Calculated properties

MgHfSb in P4/nmm
functional: PET-MAD-S 1.6 (machine-learned potential)
remark: without LO-TO splitting
maximum zone-center phonon frequency (no LO-TO splitting): 262 1/cm

ZrNb3Al2C2 in P3m1
functional: PBEsol
remark: without LO-TO splitting
maximum zone-center phonon frequency (no LO-TO splitting): 646 1/cm

TiVO4 in I41md
functional: MACE-MPA-0 (machine-learned potential)
remark: without LO-TO splitting
maximum zone-center phonon frequency (no LO-TO splitting): 739 1/cm

Rb₂ZnGe in Cmcm
functional: PBEsol
remark: without LO-TO splitting
maximum zone-center phonon frequency (no LO-TO splitting): 267 1/cm

Ni2Cu2Al3 in R3m
functional: PET-OMat-S (machine-learned potential)
remark: without LO-TO splitting
maximum zone-center phonon frequency (no LO-TO splitting): 369 1/cm

Ti3Ni5 in P4/mmm
functional: PBEsol
remark: without LO-TO splitting
maximum zone-center phonon frequency (no LO-TO splitting): 308 1/cm

ordered PtGe₀.₅Si₀.₅ in Pmc2₁
functional: PBEsol
remark: without LO-TO splitting
maximum zone-center phonon frequency (no LO-TO splitting): 382 1/cm

In₃Al₂N₃P₂ in Cm
functional: PBEsol
remark: without LO-TO splitting
maximum zone-center phonon frequency (no LO-TO splitting): 665 1/cm

La2Ni2AsP in P-6m2
functional: PET-OMat-S (machine-learned potential)
remark: without LO-TO splitting
maximum zone-center phonon frequency (no LO-TO splitting): 259 1/cm

AgIn₁₂Bi₆ in R-3
functional: SevenNet-0 (machine-learned potential)
remark: doubtful: it relaxed to a cell whose proportions differ from the given one's by over 8%; without LO-TO splitting
maximum zone-center phonon frequency (no LO-TO splitting): 92 1/cm

VCo2Ga3 in P4/mmm
functional: PET-OMat-S (machine-learned potential)
remark: without LO-TO splitting
maximum zone-center phonon frequency (no LO-TO splitting): 264 1/cm

Ta2Nb2C3 in R-3m
functional: PET-OMAD-S (machine-learned potential)
remark: without LO-TO splitting
maximum zone-center phonon frequency (no LO-TO splitting): 657 1/cm

ordered Mg₀.₅Cd₀.₂₅Hg₀.₂₅Te in P3m1
functional: PBEsol
remark: without LO-TO splitting
maximum zone-center phonon frequency (no LO-TO splitting): 263 1/cm

ordered Ta₀.₅Nb₀.₅P in Pc
functional: MACE-MPA-0 (machine-learned potential)
remark: without LO-TO splitting
maximum zone-center phonon frequency (no LO-TO splitting): 309 1/cm

ordered Hf₀.₅Zr₀.₅Pd₂In in P-6m2
functional: PET-MAD-S 1.6 (machine-learned potential)
remark: without LO-TO splitting
maximum zone-center phonon frequency (no LO-TO splitting): 204 1/cm

Rh₃NiAl₆ in P3m1
functional: PET-OMat-S (machine-learned potential)
remark: without LO-TO splitting
maximum zone-center phonon frequency (no LO-TO splitting): 366 1/cm

La3Pt3P2 in Cmcm
functional: PET-OMAD-S (machine-learned potential)
remark: without LO-TO splitting
maximum zone-center phonon frequency (no LO-TO splitting): 316 1/cm

FeCo2Ni2 in R-3m
functional: PBEsol
remark: without LO-TO splitting
maximum zone-center phonon frequency (no LO-TO splitting): 298 1/cm

BaCaZn in P4/nmm
functional: PET-OMAD-S (machine-learned potential)
remark: without LO-TO splitting
maximum zone-center phonon frequency (no LO-TO splitting): 163 1/cm

K4CdBi2 in R-3m
functional: PET-MAD-S 1.6 (machine-learned potential)
remark: without LO-TO splitting
maximum zone-center phonon frequency (no LO-TO splitting): 197 1/cm

Ni₄CuSe₈ in F-43m
functional: SevenNet-0 (machine-learned potential)
remark: without LO-TO splitting
maximum zone-center phonon frequency (no LO-TO splitting): 251 1/cm

ordered In₀.₆Al₀.₄P in Cm
functional: PBEsol
remark: without LO-TO splitting
maximum zone-center phonon frequency (no LO-TO splitting): 423 1/cm

Ca2Zn3In in Cm
functional: PBEsol
remark: without LO-TO splitting
maximum zone-center phonon frequency (no LO-TO splitting): 197 1/cm

La₈Ag₂Al in C2/m
functional: PBEsol
remark: without LO-TO splitting
maximum zone-center phonon frequency (no LO-TO splitting): 252 1/cm

HfZrAg in I4mm
functional: PBEsol
remark: without LO-TO splitting
maximum zone-center phonon frequency (no LO-TO splitting): 187 1/cm

Ag₄Sn₂Se₅ in R-3m
functional: PET-MAD-S 1.6 (machine-learned potential)
remark: without LO-TO splitting
maximum zone-center phonon frequency (no LO-TO splitting): 183 1/cm

YAu₆Al in C2/m
functional: r²SCAN
remark: without LO-TO splitting
maximum zone-center phonon frequency (no LO-TO splitting): 278 1/cm

Au₈Ga₃Sn₂ in C2/m
functional: PBEsol
remark: without LO-TO splitting
maximum zone-center phonon frequency (no LO-TO splitting): 229 1/cm

Ba₂MgAu₆Si in R-3m
functional: SevenNet-0 (machine-learned potential)
remark: without LO-TO splitting
maximum zone-center phonon frequency (no LO-TO splitting): 351 1/cm

TaNbMoP₃ in Cm
functional: PET-OMat-S (machine-learned potential)
remark: without LO-TO splitting
maximum zone-center phonon frequency (no LO-TO splitting): 403 1/cm

La8Zn in I4/mmm
functional: MACE-MPA-0 (machine-learned potential)
remark: without LO-TO splitting
maximum zone-center phonon frequency (no LO-TO splitting): 88 1/cm

K₂AlF₆ in P-3m1
functional: PBEsol
remark: without LO-TO splitting
maximum zone-center phonon frequency (no LO-TO splitting): 558 1/cm